DFT results

NpCuPO (P4/nmm), neutral Np vacancy, 32-atom cell
functional: GGA-PBEsol
electronic DOS in a window of about ±0.4 eV centered on the Fermi energy: 1.150 states/eV per atom
spin polarization near EF: 83.38 %
total magnetization of the cell: 18.31 μ_B
maximum local spin moment: 2.422 μ_B

monoclinic CsSiTe₃ (Cc, monoclinic), neutral tellurium-site vacancy (V_Te) (site 4 of 6), 40-atom supercell
functional: HSE06 hybrid DFT
theoretical largest spacing between adjacent energy levels near the Fermi level: 1.751 eV
theoretical E_gap (HOMO-LUMO): 1.751 eV

rhombohedral LaZr₄Se₈ (R3̄m, rhombohedral), substitutional sulfur on the selenium site (S_Se) (3-fold site), sublattice concentration 1/16
functional: GGA-PBEsol
electronic DOS in a window of about ±0.4 eV centered on the Fermi energy: 0.399 states/eV per atom

Ru2Ni3Cu2 (R-3m), Au substituting for Ni (next to 12 Ni), 8.33% Au
functional: GGA-PBEsol
electronic DOS in a window of about ±0.4 eV centered on the Fermi energy: 1.200 states/eV per atom
spin polarization near EF: -31.66 %
total magnetization of the cell: 5.112 μ_B
maximum local spin moment: 0.570 μ_B

tetragonal LiRaAgAs₂ (I4̄m2, tetragonal)
functional: PET-MAD-S 1.6 (machine-learned potential)
V/N: 23.9 A^3/atom

PdZn3 (C2/m), neutral Pd vacancy, 32-atom cell, Pd-rich
functional: HSE06 hybrid DFT
remark: doubtful: it includes the strain energy of another functional's geometry
energy of formation: 2.06 eV

triclinic Ag₃Al₅ (P1, triclinic), neutral aluminum-site vacancy (V_Al) (site 3 of 5), 32-atom supercell
functional: r²SCAN-L
remark: doubtful
electronic DOS in a window of about ±0.4 eV centered on the Fermi energy: 0.342 states/eV per atom

Cu4Ga3AlO8 (P2/m), neutral Ga vacancy (site 1 of 3), 32-atom cell
functional: DD-r²SCANH
theoretical largest spacing between adjacent energy levels near the Fermi level: 1.260 eV
theoretical E_gap (HOMO-LUMO): 0.000 eV
total magnetization of the cell: 3 μ_B
maximum local spin moment: 0.282 μ_B

cubic Pt₇Ag (Fm3̄m, cubic), neutral platinum antisite on the silver site (Pt_Ag), 32-atom supercell
functional: rev-vdW-DF2
electronic DOS in a window of about ±0.4 eV centered on the Fermi energy: 1.316 states/eV per atom

orthorhombic Zr₅Ta₃Rh (Imm2, orthorhombic)
functional: GGA-PBEsol
formation energy: -0.05 eV atom⁻¹

Pd2B (Pnnm), (110) surface, 6.9 Å film
functional: HSE06 hybrid DFT
remark: doubtful: it includes the strain energy of another functional's geometry
surface energy γ: 1.36 J/m^2

AuAg5 (P-62m)
functional: GAM
remark: doubtful: it includes the strain energy of another functional's geometry
formation energy: 0.03 eV atom⁻¹